With a mean-field microkinetic model on RPBE//rev-vdW-DF2 (worse than guessing on published processes), we obtain for the thermal ALD cycle Mo(C6H6)2 / purge / H2 / purge for Mo on Mo(321) (doses: 10 Pa for 2 s then 100 Pa for 10 s, with 5 s purges) (remark: this model missed its lab check; every site acts as a step edge in the model; the precursor already loosens a ligand as it lands; the model has no sink for the precursor's carbon, so any that stays limits growth; saturation is unsure, as dense layers rebuild the surface; no growth of Mo, with solid Mo2C favoured; that may be false, as this functional puts deposition too far uphill) a net growth per cycle (GPC) of Mo at 400 °C of 0.00 atoms/nm².
With a mean-field microkinetic model on RPBE//rev-vdW-DF2 (worse than guessing on published processes), we obtain for the thermal ALD cycle MoCl4 → purge → Si2Cl6 → purge → H2 → purge for Mo3Si on the Si-terminated (110) surface of Mo3Si (doses: 10 Pa for 2 s then 100 Pa for 10 s then 100 Pa for 10 s, with 5 s purges) (remark: this model missed its lab check; etching; that may be false, as this functional puts deposition too far uphill; etching may be this functional's error) a net growth per cycle (GPC) of Mo at 400 °C of -1.8 atoms/nm² and a net growth per cycle (GPC) of Si at 400 °C of -0.60 atoms/nm².